formula; space group; theory; result
V4Ir6AlIn; I4/mmm; HSE06; density of states within about 0.4 eV of the Fermi level 0.632 states/eV per atom
ScW5; Cmmm; vdW-DF; density of states within about 0.2 eV of the Fermi level 0.662 states/eV per atom